Formula & Case & Theory & Remark & Result \\
\hline
α-cristobalite SiO2(101) with 4.9 single silanols per nm² & reaction O-Ta(NMe2)4* → O-Ta(NMe2)2(NMeCH2)* + HNMe2 (hydrogen transfer between ligands; following O-H* + Ta(NMe2)5 → O-Ta(NMe2)4* + HNMe2; the grafted Ta is bonded to one O of the surface), 1.63 nm² cell & rev-vdW-DF2//r²SCAN+rVV10 & not checked against measurements; a lower path may exist & activation energy 1.50 eV; backward activation energy from the adsorbed product complex 0.70 eV \\
Ge(100)-(2×1), with one H on each dimer atom & reaction Ge-H* + Si2Cl6 → Ge-Si(SiCl3)Cl2* + HCl (ligand exchange on a hydrogen-ended surface; SiCl3 = trichlorosilyl), 1.28 nm² cell & r²SCAN+rVV10 & not checked against measurements & activation barrier from the adsorbed state 1.68 eV; relative energy of the transition state (zero = separated reactants) 1.18 eV; backward barrier from the adsorbed products 1.08 eV; energetic span of the reaction path, desorption included (largest rise from any state to a later one) 1.68 eV \\
amorphous Ta2O5 with 4.7 OH per nm² & etch step *Ta + *OH + HBr(g) → *Ta-Br + H2O(g) (HBr turning OH into H2O), at a site with one Ta that starts bonded to O at 1.86, O at 1.90, O at 1.93, O at 1.97, O at 2.16 and O at 2.17 Å, 1.27 nm² cell & HSE06-D3(BJ)//r²SCAN+rVV10 & not checked against measurements; a barrierless path may exist; a higher saddle may lie on the way; one patch of a glass that a learned potential made; the saddle covers only a later part of the step; the surface is metastable, as it has a lower form & activation barrier with respect to the path's initial configuration 0.43 eV; transition state energy E$_{TS}$ referenced to the free reactants -0.47 eV \\
hydroxylated bixbyite In2O3(111), with 3.4 bridging OH per nm² & reaction O-In(NMe2)2* + H2O → O-In(NMe2)(OH)* + HNMe2 (co-reactant's ligand exchange; following O-H* + In(NMe2)3 → O-In(NMe2)2* + HNMe2; the grafted In is bonded to two O of the surface), 1.78 nm² cell & r²SCAN+rVV10 & this method missed its lab check on barriers; a higher saddle may lie on the way; the barrier may be largely the molecule's release from another site & activation barrier from the adsorbed state 0.77 eV; relative energy of the transition state (zero = separated reactants) -0.56 eV; backward barrier from the adsorbed products 0.42 eV; energetic span of the reaction path, desorption included (largest rise from any state to a later one) 1.23 eV \\
hydroxylated m-HfO$_2$($\bar{1}$11) slab carrying 2.3 terminal OH and 2.3 bridging OH groups per square nanometre & reaction O-H* + TiI4 → O-TiI3* + HI (first ligand exchange), cell area 1.31 nm² & r²SCAN+rVV10 & this method missed its lab check on barriers; a lower path may exist & activation energy barrier relative to an intermediate state 1.02 eV; transition state energy E$_{TS}$ referenced to the non-interacting reactants -1.36 eV; reverse activation barrier from an intermediate 1.34 eV; overall barrier for reaction and desorption, taken as the largest uphill energy difference from any earlier to any later state 1.17 eV \\
dimerized Si$_{0.5}$Ge$_{0.5}$(100)-(2×1) with all dimer atoms singly capped by hydrogen & etch step (*Ge)2(*SiH)Ge• + NF3(g) → (*Ge)2(*SiH)GeF + NF2(g) (the dangling bond taking F from NF3), cell area 1.22 nm² & HSE06-D3(BJ)//r²SCAN+rVV10 & this method missed its lab check on barriers; one random arrangement of the alloy; semilocal DFT tends to lower or remove radicals' barriers & energy barrier from the adsorbed reactants to the transition state 0.32 eV; transition state energy E$_{TS}$ referenced to the free reactants 0.19 eV; backward barrier from the surface-bound products 2.59 eV; overall reaction barrier, taken as the greatest climb from any state to a later one on the energy profile including desorption 0.32 eV \\
β-Si$_3$N$_4$(0001) terminated with 6.0 OH and 6.0 NH groups per nm² & reaction O-H* + AlMe3 → O-AlMe2* + CH4 (first ligand exchange), cell area 1.50 nm² & r²SCAN+rVV10 & this method missed its lab check on barriers & E$_a$ (from the adsorbed state) 0.63 eV; transition state energy E$_{TS}$ referenced to the non-interacting reactants -0.58 eV; backward activation energy from the adsorbed product complex 1.71 eV \\
(2×1)-reconstructed Si(100) surface with one NH$_2$/H pair on every dimer and all NH$_2$ on the same side of the row & etch step (*Si)2(*SiH)Si(NH2) + HCl(g) → (*Si)2(*SiH)SiCl + NH3(g) (HCl replacing NH2), cell area 1.18 nm² & HSE06-D3(BJ)//r²SCAN+rVV10 with a CCSD(T) cluster correction & r2SCAN+rVV10 missed its lab check on barriers; a higher saddle may lie on the way; a proton is already shared or passed in the adsorbed state; the saddle covers only a later part of the step & energy barrier from the adsorbed reactants to the transition state 0.32 eV \\
pristine GaAs(110) & etch step *GaF + HF(g) → *GaF-F + H (on 1 As) (HF splitting its H-F bond; once the site has reacted with 1 HF), cell area 1.35 nm² & rev-vdW-DF2//r²SCAN+rVV10 & not checked against measurements; a higher saddle may lie on the way; the saddle covers only a later part of the step & energy barrier from the adsorbed reactants to the transition state 0.73 eV; transition state energy E$_{TS}$ referenced to the free reactants -0.11 eV \\
H/GaN(0001), with the reaction site excluded from the H coverage & reaction N2H4(g) + C2H5* → N2H3* + C2H6(g) (exchange with a surface group; the molecule's H atom bonds to the surface group's C atom, and the rest of the molecule stays on the surface) at a surface Ga atom, 3/4 ML H, with an H-terminated Ga neighbour, 1.05 nm² supercell & rev-vdW-DF2//r²SCAN+rVV10 & not checked against measurements; the barrier may be largely the molecule's release from another site & activation barrier from the adsorbed state 1.42 eV; relative energy of the transition state (zero = separated reactants) -0.31 eV; backward barrier from the adsorbed products 0.33 eV \\
bare Pt(111) & reaction Me* → CH2* + H* (ligand's decomposition on a metal; following CH4 → Me* + H), 1.07 nm² cell & RPBE//r²SCAN+rVV10 & its electronic state is in doubt & activation barrier 0.91 eV; reverse barrier 0.57 eV \\
clean InN(10-10) & reaction AlCl3(g) → AlCl2* + Cl* (dissociative adsorption; AlCl2 goes to the N atom and Cl to the In atom) at two bonded surface atoms (bare In and bare N), 1.61 nm² cell & HSE06-D3(BJ)//r²SCAN+rVV10 & r2SCAN+rVV10 missed its lab check on barriers; the saddle may be that of another motion & activation barrier from the adsorbed state 0.61 eV; relative energy of the transition state (zero = separated reactants) -3.46 eV; reverse barrier 0.89 eV \\
hydroxylated rutile SnO2(110), with 4.7 terminal OH and 4.7 bridging OH per nm² & etch step *Sn + *OH + HBr(g) → *Sn-Br + H2O(g) (HBr turning OH into H2O), cell area 1.29 nm² & r²SCAN+rVV10 & not checked against measurements; a higher saddle may lie on the way; a lower path may exist; may be too low, as electrons may enter the slab's coarsely sampled conduction band; sensitive to the slab's thickness; the saddle covers only a later part of the step & activation barrier with respect to the path's initial configuration 0.59 eV \\
clean GaP(110) surface & etch step COF2(g) → COF (on 1 P) + F (on 1 Ga) (COF2 breaking its C-F bond), 1.25 nm² supercell & rev-vdW-DF2//r²SCAN+rVV10 & not checked against measurements; the path starts from an adduct; the saddle covers only a later part of the step & intrinsic activation energy (relative to the adsorbed reactant) 0.05 eV; apparent activation barrier relative to the separated reactants -0.62 eV; overall barrier (largest rise from any state to a later one) 0.05 eV \\
HfF$_4$ (100) surface & ligand transfer F* + BCl3 → Cl* + BFCl2, which hands Cl to a top Hf atom (originally bonded to 6 F; already with 2 Cl in place of as many F), 1.52 nm² supercell & rev-vdW-DF2//r²SCAN+rVV10 & r2SCAN+rVV10 missed its lab check on barriers; other bonds change too & intrinsic activation energy (relative to the adsorbed reactant) 0.73 eV; apparent activation barrier relative to the separated reactants 0.49 eV; backward barrier from the adsorbed product state 0.65 eV; effective barrier including desorption, defined as the largest rise from any state to a later state 0.73 eV \\
hydroxylated (010) surface of β-Ga$_2$O$_3$ with terminal and bridging OH densities of 5.8 and 5.8 nm⁻², respectively & reaction OH* + MeOH → OMe* + H2O (surface group's replacement), 1.37 nm² supercell & ωB97M-V//r²SCAN+rVV10 & not checked against measurements; the barrier may be largely the molecule's release from another site & activation barrier from the adsorbed state 0.82 eV; relative energy of the transition state (zero = separated reactants) -0.21 eV; backward barrier from the adsorbed products 0.39 eV; energetic span of the reaction path, desorption included (largest rise from any state to a later one) 1.00 eV \\